Simulation summary

Task: estimate the DFT (r2SCAN) result for iron monosilicide [Pm-3m].
Answer: longitudinal speed of sound in a polycrystal 8.032 km/s, transverse speed of sound in a polycrystal 4.365 km/s and elastic Debye temperature 669.4 K
In experiments on FeSi (phase not stated), the Debye temperature is 680 K (from elastic constants, calculated from measured elastic constants).

Task: estimate the DFT (r2SCAN) result for PtCo5 [Cmmm].
Answer: longitudinal speed of sound in a polycrystal 5.495 km/s, transverse speed of sound in a polycrystal 3.014 km/s and elastic Debye temperature 440.1 K

Task: estimate the PET-OMAD-S (machine-learned potential) result for cubic SrF2 [Fm-3m].
Answer: longitudinal speed of sound in a polycrystal 5.267 km/s, transverse speed of sound in a polycrystal 2.848 km/s and elastic Debye temperature 376.3 K
When SrF2 (Fm-3m) is measured, the longitudinal speed of sound is 5.21 km/s (fluorite, polycrystal), the transverse speed of sound is 2.844 km/s (fluorite, 300 K, Hill average of single-crystal constants, ultrasonic pulse) and the Debye temperature is 378 K (cubic, single crystal).

Q: What does DFT (PBEsol) give for Ba2Mg2TeSe3 [Pm]?
A: The longitudinal speed of sound in a polycrystal is 3.834 km/s, the transverse speed of sound in a polycrystal is 2.094 km/s and the elastic Debye temperature is 228.3 K.

Task: estimate the DFT (PBEsol) result for V2CGe [R3m].
Answer: longitudinal speed of sound in a polycrystal 7.292 km/s, transverse speed of sound in a polycrystal 4.159 km/s and elastic Debye temperature 610.0 K

Task: estimate the DFT (PBEsol) result for AlGa2InSb3As [P1].
Answer: longitudinal speed of sound in a polycrystal 4.191 km/s, transverse speed of sound in a polycrystal 2.363 km/s and elastic Debye temperature 256.4 K

Q: What does DFT (PBEsol) give for SnNi8Y2Ge [Immm]?
A: The longitudinal speed of sound in a polycrystal is 5.502 km/s, the transverse speed of sound in a polycrystal is 2.892 km/s and the elastic Debye temperature is 398.0 K.

Q: What does DFT (LDA) give for Zr3MgO [Pm-3m]?
A: The longitudinal speed of sound in a polycrystal is 5.420 km/s, the transverse speed of sound in a polycrystal is 2.287 km/s and the elastic Debye temperature is 297.6 K.

Task: estimate the PET-MAD-S 1.6+D3(BJ) (machine-learned potential) result for CsRbAuBr [F-43m].
Answer: longitudinal speed of sound in a polycrystal 1.551 km/s, transverse speed of sound in a polycrystal 0.791 km/s and elastic Debye temperature 79.48 K

Q: What does PET-OMat-S (machine-learned potential) give for barium aluminum tantalate [Fm-3m]?
A: The longitudinal speed of sound in a polycrystal is 6.188 km/s, the transverse speed of sound in a polycrystal is 3.491 km/s and the elastic Debye temperature is 490.9 K.

Task: estimate the DFT (PBEsol) result for AlCuAg [Cc].
Answer: longitudinal speed of sound in a polycrystal 4.847 km/s, transverse speed of sound in a polycrystal 2.246 km/s and elastic Debye temperature 311.0 K

Task: estimate the DFT (PBEsol) result for Mg2Ir2Al [Immm].
Answer: longitudinal speed of sound in a polycrystal 4.633 km/s, transverse speed of sound in a polycrystal 2.435 km/s and elastic Debye temperature 317.1 K

Task: estimate the DFT (PBEsol) result for Cr2Ni5Pt [I4/mmm].
Answer: longitudinal speed of sound in a polycrystal 6.007 km/s, transverse speed of sound in a polycrystal 3.324 km/s and elastic Debye temperature 489.9 K

Task: estimate the PBEsol+D3(BJ)+SOC result for Al2GaInP2Sb2 [P2].
Answer: longitudinal speed of sound in a polycrystal 4.933 km/s, transverse speed of sound in a polycrystal 2.677 km/s and elastic Debye temperature 304.8 K

Task: estimate the PET-MAD-S 1.6 (machine-learned potential) result for InPdZr6 [Pm-3].
Answer: longitudinal speed of sound in a polycrystal 4.606 km/s, transverse speed of sound in a polycrystal 2.425 km/s and elastic Debye temperature 290.3 K

Task: estimate the PET-OMat-S+D3(BJ) (machine-learned potential) result for CoCaAgH6 [F-43m].
Answer: longitudinal speed of sound in a polycrystal 4.751 km/s, transverse speed of sound in a polycrystal 2.580 km/s and elastic Debye temperature 423.1 K